With DFT-PBEsol, we obtain for tiemannite (mercury(II) selenide) (+1.2% equibiaxial strain in (001)) an energy relative to the unstrained cell of 0.855 meV/atom and a mean in-plane stress, positive in tension of 0.419 GPa.

With SevenNet-0 (machine-learned potential), we obtain for TaNb5C6 (P-6) (-2% biaxial strain in the (0001) plane) an energy relative to the unstrained cell of 11.62 meV/atom and a mean in-plane stress, positive in tension of -7.535 GPa.

With PET-OMAD-S (machine-learned potential), we obtain for ordered Hf₀.₂₅Ti₀.₂₅Zr₀.₅O₂ (#111) (ε_[001] = -2%, uniaxial) an energy relative to the unstrained cell of 4.131 meV/atom and a uniaxial stress, positive in tension of -6.319 GPa.

With MACE-MPA-0 (machine-learned potential), we obtain for Pb2HfTiO6 (P4mm) (+0.8% biaxial strain in the (110) plane) an energy relative to the unstrained cell of 0.969 meV/atom and a mean in-plane stress, positive in tension of 1.355 GPa.